{"formula": "manganese bromide (MnBr2)", "sg": "P-1, no. 2", "xc": "r2SCAN+U", "maximum local moment m_max [Bohr magnetons]": 4.53, "net magnetization [T]": 0.22, "energy by which FM order is favored over the best competing order [meV per magnetic atom]": -19, "measured": "MnBr2 (trigonal, P-3m1): ordered moment 5 μB (for Mn, 1.35 K)"}
{"formula": "sodium plutonium fluoride (Na2PuF6)", "sg": "P-3, no. 147", "xc": "r2SCAN", "remark": "the magnetic order is undecided", "maximum local moment m_max [Bohr magnetons]": 3.52, "net magnetization [T]": 0.41, "energy by which FM order is favored over the best competing order [meV per magnetic atom]": 0.0}
{"formula": "thallium gadolinium oxide (Tl3GdO4)", "sg": "R-3m, no. 166", "xc": "r2SCAN", "maximum local moment m_max [Bohr magnetons]": 6.85, "net magnetization [T]": 0.00, "energy by which FM order is favored over the best competing order [meV per magnetic atom]": -5}
{"formula": "Ni3Co3S8", "sg": "R-3m", "xc": "r2SCAN", "maximum local moment m_max [Bohr magnetons]": 1.87, "net magnetization [T]": 0.13, "abs(P(E_F)) [%]": 43}
{"formula": "manganese nickel copper germanide (Mn4Ni3Cu3Ge2)", "sg": "P-6m2, no. 187", "xc": "r2SCAN", "maximum local moment m_max [Bohr magnetons]": 4.00, "net magnetization [T]": 0.00, "abs(P(E_F)) [%]": 0.0, "energy by which FM order is favored over the best competing order [meV per magnetic atom]": -78}
{"formula": "C14 Ni3Ti2Si", "xc": "r2SCAN", "maximum local moment m_max [Bohr magnetons]": 0.57, "net magnetization [T]": 0.26, "abs(P(E_F)) [%]": 42}
{"formula": "LiFeO5As", "sg": "P2/c, no. 13", "xc": "r2SCAN+U", "maximum local moment m_max [Bohr magnetons]": 3.05, "net magnetization [T]": 0.00, "energy by which FM order is favored over the best competing order [meV per magnetic atom]": -2}
{"formula": "Zr-Ti compound ZrTi", "sg": "P6/mmm, no. 191", "xc": "r2SCAN", "maximum local moment m_max [Bohr magnetons]": 0.91, "net magnetization [T]": 0.00, "abs(P(E_F)) [%]": 0.0}
{"formula": "beta-MnS", "sg": "F-43m, no. 216", "xc": "r2SCAN", "maximum local moment m_max [Bohr magnetons]": 4.12, "net magnetization [T]": 0.00, "energy by which FM order is favored over the best competing order [meV per magnetic atom]": -195, "measured": "ordered moment 5 μB (β, for Mn, 4.7 K)"}
{"formula": "cesium manganese fluoride (CsMnF2)", "sg": "Cmcm, no. 63", "xc": "r2SCAN+U", "remark": "the magnetic order is undecided", "maximum local moment m_max [Bohr magnetons]": 4.01, "net magnetization [T]": 0.59, "abs(P(E_F)) [%]": 34, "energy by which FM order is favored over the best competing order [meV per magnetic atom]": 0.0}
{"formula": "cesium titanium fluoride (Cs4Ti3F13)", "sg": "I-4m2, no. 119", "xc": "r2SCAN+U", "remark": "the magnetic order is undecided", "maximum local moment m_max [Bohr magnetons]": 0.71, "net magnetization [T]": 0.09, "energy by which FM order is favored over the best competing order [meV per magnetic atom]": 0.0}
{"formula": "PtRuF8", "sg": "P-1", "xc": "r2SCAN", "maximum local moment m_max [Bohr magnetons]": 1.03, "net magnetization [T]": 0.00, "energy by which FM order is favored over the best competing order [meV per magnetic atom]": -2}
{"formula": "manganese vanadium nitride (MnV3N4)", "sg": "Pm-3m, no. 221", "xc": "r2SCAN", "remark": "the magnetic order is undecided", "maximum local moment m_max [Bohr magnetons]": 3.11, "net magnetization [T]": 0.00, "abs(P(E_F)) [%]": 0.0, "energy by which FM order is favored over the best competing order [meV per magnetic atom]": -94}
{"formula": "Sm-Zn-Bi compound Sm5ZnBi3", "sg": "P63/mcm, no. 193", "xc": "r2SCAN", "remark": "4f moments left out; the magnetic order is undecided", "maximum local moment m_max [Bohr magnetons]": 0.12, "net magnetization [T]": 0.03, "abs(P(E_F)) [%]": 17, "energy by which FM order is favored over the best competing order [meV per magnetic atom]": 2}
{"formula": "V2CoO5F2", "sg": "C2/c, no. 15", "xc": "r2SCAN+U", "maximum local moment m_max [Bohr magnetons]": 2.62, "net magnetization [T]": 0.00, "energy by which FM order is favored over the best competing order [meV per magnetic atom]": -13}
{"formula": "manganese vanadium oxide (MnVO4)", "sg": "P21/c, no. 14", "xc": "r2SCAN+rVV10", "maximum local moment m_max [Bohr magnetons]": 2.63, "net magnetization [T]": 0.82, "abs(P(E_F)) [%]": 100, "energy by which FM order is favored over the best competing order [meV per magnetic atom]": 5.2}
{"formula": "Sc3V2F15", "sg": "Pmm2", "xc": "r2SCAN+U", "maximum local moment m_max [Bohr magnetons]": 1.54, "net magnetization [T]": 0.00, "energy by which FM order is favored over the best competing order [meV per magnetic atom]": -8}
{"formula": "lithium iron oxide (Li3Fe2O5)", "sg": "C2/m, no. 12", "xc": "r2SCAN", "maximum local moment m_max [Bohr magnetons]": 3.87, "net magnetization [T]": 0.96}
{"formula": "cobalt vanadium oxide (Co3V2O8)", "sg": "R-3m, no. 166", "xc": "r2SCAN+U", "maximum local moment m_max [Bohr magnetons]": 2.60, "net magnetization [T]": 0.73, "energy by which FM order is favored over the best competing order [meV per magnetic atom]": 1}
{"formula": "manganese fluoride (Mn4F11)", "sg": "P1, no. 1", "xc": "r2SCAN+U+rVV10", "maximum local moment m_max [Bohr magnetons]": 4.01, "net magnetization [T]": 1.00, "energy by which FM order is favored over the best competing order [meV per magnetic atom]": 11}
{"formula": "TiAlCdGdO6", "sg": "Pc, no. 7", "xc": "r2SCANh", "maximum local moment m_max [Bohr magnetons]": 6.88, "net magnetization [T]": 0.77, "energy by which FM order is favored over the best competing order [meV per magnetic atom]": 0.0}
{"formula": "manganese iron iridium oxide (MnFe2IrO8)", "sg": "Imm2, no. 44", "xc": "r2SCAN", "remark": "the magnetic order is undecided", "maximum local moment m_max [Bohr magnetons]": 3.57, "net magnetization [T]": 0.18, "abs(P(E_F)) [%]": 5, "energy by which FM order is favored over the best competing order [meV per magnetic atom]": -8}
{"formula": "RhCrTeO6", "sg": "P-421m, no. 113", "xc": "r2SCAN+U", "maximum local moment m_max [Bohr magnetons]": 2.40, "net magnetization [T]": 0.00, "energy by which FM order is favored over the best competing order [meV per magnetic atom]": -14}
{"formula": "rubidium vanadium oxide (RbV2O4)", "sg": "I4/mmm, no. 139", "xc": "r2SCAN", "maximum local moment m_max [Bohr magnetons]": 1.00, "net magnetization [T]": 0.00, "abs(P(E_F)) [%]": 0.0, "energy by which FM order is favored over the best competing order [meV per magnetic atom]": -9}
{"formula": "FeBr2F", "sg": "C2/c, no. 15", "xc": "r2SCAN+U+rVV10", "maximum local moment m_max [Bohr magnetons]": 3.75, "net magnetization [T]": 0.00, "energy by which FM order is favored over the best competing order [meV per magnetic atom]": -171}
{"formula": "gadolinium niobium platinum selenide (Gd2NbPt5Se)", "sg": "P4/nmm, no. 129", "xc": "r2SCAN", "maximum local moment m_max [Bohr magnetons]": 7.02, "net magnetization [T]": 0.00, "abs(P(E_F)) [%]": 0.0, "energy by which FM order is favored over the best competing order [meV per magnetic atom]": -4}
{"formula": "aluminum vanadium molybdenum oxide (Al2V3Mo7O18)", "sg": "P1, no. 1", "xc": "HSE06", "maximum local moment m_max [Bohr magnetons]": 1.52, "net magnetization [T]": 0.04}
{"formula": "GdZnI5", "sg": "P4/n", "xc": "r2SCAN+rVV10", "maximum local moment m_max [Bohr magnetons]": 7.00, "net magnetization [T]": 0.00, "energy by which FM order is favored over the best competing order [meV per magnetic atom]": -1}
{"formula": "sodium iron sulfide (Na2FeS2)", "sg": "Ibam, no. 72", "xc": "PBE", "maximum local moment m_max [Bohr magnetons]": 3.12, "net magnetization [T]": 0.00, "energy by which FM order is favored over the best competing order [meV per magnetic atom]": -14}
{"formula": "iron uranium nitride (FeU2N2)", "sg": "I4/mmm, no. 139", "xc": "r2SCAN", "maximum local moment m_max [Bohr magnetons]": 1.99, "net magnetization [T]": 0.47, "abs(P(E_F)) [%]": 67}
{"formula": "Na3Cr4O8", "sg": "R3m", "xc": "r2SCAN", "remark": "the magnetic order is undecided", "maximum local moment m_max [Bohr magnetons]": 2.36, "net magnetization [T]": 0.36, "energy by which FM order is favored over the best competing order [meV per magnetic atom]": -5}
{"formula": "Ti2FeAu2", "sg": "I4/mmm", "xc": "r2SCAN", "maximum local moment m_max [Bohr magnetons]": 2.24, "net magnetization [T]": 0.09, "abs(P(E_F)) [%]": 13, "energy by which FM order is favored over the best competing order [meV per magnetic atom]": 9}